At the GGA-PBEsol level, YPdP (yttrium palladium phosphide) (F-43m, No. 216) shows a calculated smallest direct gap of 0.843 eV.
According to GGA-PBEsol, Al5As3Sb2 (Imm2) (remark: doubtful) has a static permittivity of 12.6.
At the HISS level, Ga7NP3As3 (R3m) shows a mean electron mass of 0.12 electron masses.
According to TASK, ScGe2SbSe5 (P3m1, No. 156) has a density of states within about 0.2 eV of the Fermi level of 0.126 states/eV per atom.
According to PET-OMat-S (machine-learned potential), the Mn-Cu-Ga compound MnCu2Ga (Fm-3m, No. 225) has a bulk modulus of 122 GPa.
According to GGA-PBEsol, Zr5VC2N4 (P-6m2, No. 187) has a resistivity at 300 K of 35.0 μΩ cm.
According to HISS+SOC, In7PAs6 (R3m, No. 160) (under 6 GPa) has a calculated band gap of 1.28 eV.
According to vdW-DF-cx, the Nb-Ni-Mg compound NbNi2Mg (P4/mmm, No. 123) (constrained to the NbNi2In lattice) has a density of states within about 0.2 eV of the Fermi level of 0.671 states/eV per atom and a mean Fermi velocity of 3.335 10⁵ m/s.